{"compound": "tetragonal Cs₂GeI₄", "space_group": "I4/mmm", "method": "r²SCAN", "mh* (harmonic average over directions) [m_0]": 0.139}
{"compound": "monoclinic Ba₂CaIn₂Sb₄", "space_group": "C2/m", "system": "(010) surface, slab thickness = 7.7 Å", "method": "GGA-PBEsol", "work function Φ [eV]": 3.57}
{"compound": "monoclinic Ca₂Pt₉Y", "space_group": "C2/m", "system": "Sc on the Ca site (ScCa), 1 of 6 replaced", "method": "r²SCAN+D3(BJ)", "average DOS within approximately ±0.4 eV of the Fermi level [states/eV per atom]": 0.610}
{"compound": "tetragonal C₄NbTa₂W", "space_group": "P4mm", "system": "(110) surface, slab thickness = 4.4 Å", "method": "r²SCAN", "surface formation energy [J m-2]": 1.60}
{"compound": "rhombohedral CdHg₃MgS₅", "space_group": "R3m", "method": "PBEsol+D3", "remark": "doubtful: it includes the strain energy of another functional's geometry", "enthalpy of formation [eV per atom]": -0.64}
{"compound": "zinc-blende BeS", "space_group": "F-43m", "system": "Sb substituting for S, 1 in 27", "method": "r²SCAN", "energy of substitution [eV]": 5.12}
{"compound": "M'-GdO₄Ta", "system": "Hf on the Ta site (HfTa), dopant: Hf, 12.5%", "method": "PBE0", "calculated largest energy gap near the Fermi level [eV]": 4.662, "total spin moment ms of the cell [μB]": 55, "max. atomic spin moment ms [μB]": 6.942}
{"compound": "trigonal Al₃Co₂Ni", "space_group": "P3m1", "system": "(112̄0) surface, slab thickness = 8.1 Å", "method": "GGA-PBEsol", "average nearest-neighbor distance [angstrom]": 2.353, "height difference between the highest and lowest nuclei in the film [angstrom]": 7.266, "separation of the closest pair of atoms [angstrom]": 2.243}